compound, symmetry, case, theory, result, experiment
trigonal cobalt monoselenide, "P-3m1, trigonal", -, r2SCAN+rVV10, cell length a 3.682 angstrom; c-axis lattice parameter 6.119 angstrom, -
tetragonal IrPtSn4, "P4/mmm, tetragonal", -, r2SCAN, cell length a 4.532 angstrom; c-axis lattice parameter 6.418 angstrom; density ρ 10.86 g/cc; mean NN distance 2.766 angstrom; minimum interatomic distance 2.761 angstrom, -
alpha-As2Te3, C2/m, "Pt substituting for As (6-fold site), 1 in 12", r2SCAN+D3(BJ), "cell length a 14.39 angstrom; unit-cell parameter b 4.017 angstrom; c-axis lattice parameter 9.944 angstrom; doped-site bond distance d_avg, averaged over the 6 nearest neighbours 2.718 angstrom; relative change in volume per atom -2.124 %", -
rock-salt indium monoarsenide, -, "Si_{As}, with 3.7% silicon", r2SCAN, cell length a 5.680 angstrom; relative change in volume per atom -0.102 %, -
monoclinic MgCdZnS3, "Cm, monoclinic", "Ga_{Cd}, with 25% gallium", r2SCAN, "cell length a 13.23 angstrom; unit-cell parameter b 3.968 angstrom; c-axis lattice parameter 5.651 angstrom; doped-site bond distance d_avg, averaged over the 4 nearest neighbours 2.481 angstrom; relative change in volume per atom -0.151 %", -
rhombohedral Rb2CdSnCl6, "R-3, rhombohedral", -, r2SCAN, cell length a 7.639 angstrom; c-axis lattice parameter 18.06 angstrom; density ρ 3.355 g/cc; mean NN distance 2.787 angstrom; minimum interatomic distance 2.630 angstrom, -
hexagonal MgIrP, "P-62m, hexagonal", -, r2SCAN, cell length a 6.363 angstrom; c-axis lattice parameter 3.741 angstrom, -
tetragonal ScNiCu, "I4mm, tetragonal", "Pt_{Cu}, sublattice concentration 1/9", r2SCAN, "cell length a 3.208 angstrom; c-axis lattice parameter 8.392 angstrom; doped-site bond distance d_avg, averaged over the 14 nearest neighbours 2.872 angstrom; relative change in volume per atom 0.969 %", -
orthorhombic magnesium orthovanadate, "Cmce, orthorhombic", "Cr_{Mg} (site 1 of 2), sublattice concentration 1/6", r2SCAN, "cell length a 5.981 angstrom; unit-cell parameter b 11.47 angstrom; c-axis lattice parameter 8.273 angstrom; doped-site bond distance d_avg, averaged over the 6 nearest neighbours 2.025 angstrom; relative change in volume per atom -0.705 %", -
tetragonal Hf4CuP, "P4/mcc, tetragonal", -, r2SCAN, cell length a 6.433 angstrom; c-axis lattice parameter 5.237 angstrom, -
phi-AgIn2, "I4/mcm, tetragonal", "vanadium substituting for In, sublattice concentration 1/16", r2SCAN, "cell length a 6.852 angstrom; c-axis lattice parameter 5.654 angstrom; doped-site bond distance d_avg, averaged over the 15 nearest neighbours 3.301 angstrom; relative change in volume per atom -1.663 %", -
rhombohedral barium orthovanadate, "R-3m, rhombohedral", "Te_{V}, with 12.5% tellurium", r2SCAN, "cell length a 5.856 angstrom; c-axis lattice parameter 21.24 angstrom; doped-site bond distance d_avg, averaged over the 4 nearest neighbours 1.900 angstrom; relative change in volume per atom 1.783 %", -
tetragonal Hg2Zn2SeTe3, "P-4m2, tetragonal", -, r2SCAN, cell length a 4.395 angstrom; c-axis lattice parameter 12.53 angstrom, -
delafossite YCuO2, "R-3m, rhombohedral", "Rh_{Cu}, with 14.3% rhodium", HSE06, "cell length a 3.535 angstrom; c-axis lattice parameter 17.14 angstrom; doped-site bond distance d_avg, averaged over the 2 nearest neighbours 1.909 angstrom; relative change in volume per atom 0.808 %", -
cinnabar-type CdTe, P3121, "Mn substituting for Cd, 1 in 12", r2SCAN, "cell length a 4.539 angstrom; c-axis lattice parameter 10.46 angstrom; doped-site bond distance d_avg, averaged over the 4 nearest neighbours 2.783 angstrom; relative change in volume per atom -0.875 %", -
cubic dititanium carbide, "Fd-3m, cubic", -, PBEsol, cell length a 8.549 angstrom, "a = 8.6 Å (ordered carbon vacancies, 33 at.% C)"